Simulation summary

Compound  Space group  Functional  Result
Pt$_2$Ba$_6$S  #148  r²SCAN  main component V$_{zz}$ of the EFG tensor at Ba -10.1 ×10²¹ V/m²; asymmetry parameter of the electric field gradient at Ba 0.41; magnitude of the Ba quadrupole coupling constant 57.6 MHz; max. NQR freq. (Ba) 29.6 MHz; main component V$_{zz}$ of the EFG tensor at S -1.38 ×10²¹ V/m²; asymmetry parameter of the electric field gradient at S 0.00
CuRh$_2$Ni$_5$  #139  r²SCAN  main component V$_{zz}$ of the EFG tensor at Rh -0.67 ×10²¹ V/m²; asymmetry parameter of the electric field gradient at Rh 0.00; main component V$_{zz}$ of the EFG tensor at Cu 1.39 ×10²¹ V/m²; asymmetry parameter of the electric field gradient at Cu 0.00; magnitude of the Cu quadrupole coupling constant 7.38 MHz; max. NQR freq. (Cu) 3.69 MHz
Ti$_2$FeKO$_6$  #15  r²SCAN+U  main component V$_{zz}$ of the EFG tensor at Ti -1.63 ×10²¹ V/m²; asymmetry parameter of the electric field gradient at Ti 0.94; magnitude of the Ti quadrupole coupling constant 9.75 MHz; max. NQR freq. (Ti) 1.89 MHz
Na$_4$OI$_2$  #139  r²SCAN  main component V$_{zz}$ of the EFG tensor at O -0.21 ×10²¹ V/m²; asymmetry parameter of the electric field gradient at O 0.00; magnitude of the O quadrupole coupling constant 0.133 MHz; max. NQR freq. (O) 0.040 MHz; main component V$_{zz}$ of the EFG tensor at I 0.13 ×10²¹ V/m²; asymmetry parameter of the electric field gradient at I 0.00
Ge2OF5  C2/m  r²SCAN  main component V$_{zz}$ of the EFG tensor at O -13.5 ×10²¹ V/m²; asymmetry parameter of the electric field gradient at O 0.19; magnitude of the O quadrupole coupling constant 8.34 MHz; max. NQR freq. (O) 2.49 MHz
Sn$_4$ZnPt$_3$Y$_2$  #115  r²SCAN  main component V$_{zz}$ of the EFG tensor at Y 4.16 ×10²¹ V/m²; asymmetry parameter of the electric field gradient at Y 0.02; main component V$_{zz}$ of the EFG tensor at Zn -2.32 ×10²¹ V/m²; asymmetry parameter of the electric field gradient at Zn 0.00; magnitude of the Zn quadrupole coupling constant 6.85 MHz; max. NQR freq. (Zn) 2.06 MHz
YBaS$_2$F  #123  r²SCAN+rVV10  main component V$_{zz}$ of the EFG tensor at Ba -1.62 ×10²¹ V/m²; asymmetry parameter of the electric field gradient at Ba 0.00; magnitude of the Ba quadrupole coupling constant 9.27 MHz; max. NQR freq. (Ba) 4.63 MHz; main component V$_{zz}$ of the EFG tensor at Y -3.73 ×10²¹ V/m²; asymmetry parameter of the electric field gradient at Y 0.00
RhOsGdSi$_2$  #119  r²SCAN  main component V$_{zz}$ of the EFG tensor at Gd -13.6 ×10²¹ V/m²; asymmetry parameter of the electric field gradient at Gd 0.00; magnitude of the Gd quadrupole coupling constant 418 MHz; max. NQR freq. (Gd) 209 MHz; main component V$_{zz}$ of the EFG tensor at Rh 3.47 ×10²¹ V/m²; asymmetry parameter of the electric field gradient at Rh 0.00
Zn$_4$Ag$_2$Cu$_3$  #12  r²SCAN  main component V$_{zz}$ of the EFG tensor at Ag 2.49 ×10²¹ V/m²; asymmetry parameter of the electric field gradient at Ag 0.49
C$_{16}$H$_{32}$CoN$_2$O$_{16}$P$_4$  #2  r²SCAN+rVV10  main component V$_{zz}$ of the EFG tensor at N 2.58 ×10²¹ V/m²; asymmetry parameter of the electric field gradient at N 0.03; magnitude of the N quadrupole coupling constant 1.27 MHz; max. NQR freq. (N) 0.963 MHz; main component V$_{zz}$ of the EFG tensor at Co 10.2 ×10²¹ V/m²; asymmetry parameter of the electric field gradient at Co 0.51
ZnPdIr$_2$Mg$_2$Y$_3$  #38  r²SCAN  main component V$_{zz}$ of the EFG tensor at Mg -0.70 ×10²¹ V/m²; asymmetry parameter of the electric field gradient at Mg 0.25; magnitude of the Mg quadrupole coupling constant 3.35 MHz; max. NQR freq. (Mg) 0.994 MHz; main component V$_{zz}$ of the EFG tensor at Pd -5.31 ×10²¹ V/m²; asymmetry parameter of the electric field gradient at Pd 0.74
NiMg$_2$SbO$_6$  #11  r²SCAN+U  main component V$_{zz}$ of the EFG tensor at Ni 3.00 ×10²¹ V/m²; asymmetry parameter of the electric field gradient at Ni 0.85; magnitude of the Ni quadrupole coupling constant 11.8 MHz; max. NQR freq. (Ni) 6.55 MHz; main component V$_{zz}$ of the EFG tensor at Sb 14.2 ×10²¹ V/m²; asymmetry parameter of the electric field gradient at Sb 0.44
SnPd$_2$BaSb  #129  r²SCAN  main component V$_{zz}$ of the EFG tensor at Sb 6.13 ×10²¹ V/m²; asymmetry parameter of the electric field gradient at Sb 0.00; magnitude of the Sb quadrupole coupling constant 80.4 MHz; max. NQR freq. (Sb) 24.1 MHz
AgBiO$_5$As  #15  r²SCAN  main component V$_{zz}$ of the EFG tensor at As -1.47 ×10²¹ V/m²; asymmetry parameter of the electric field gradient at As 0.55; magnitude of the As quadrupole coupling constant 11.1 MHz; max. NQR freq. (As) 5.80 MHz
arsenic pentachloride (AsCl$_5$)  #59  r²SCAN+rVV10  main component V$_{zz}$ of the EFG tensor at As -2.52 ×10²¹ V/m²; asymmetry parameter of the electric field gradient at As 0.56; magnitude of the As quadrupole coupling constant 18.9 MHz; max. NQR freq. (As) 9.93 MHz
PbTlSbBr$_6$  #163  r²SCAN+rVV10  main component V$_{zz}$ of the EFG tensor at Tl 1.45 ×10²¹ V/m²; asymmetry parameter of the electric field gradient at Tl 0.00; main component V$_{zz}$ of the EFG tensor at Pb 2.99 ×10²¹ V/m²; asymmetry parameter of the electric field gradient at Pb 0.00; main component V$_{zz}$ of the EFG tensor at Sb 0.22 ×10²¹ V/m²; asymmetry parameter of the electric field gradient at Sb 0.00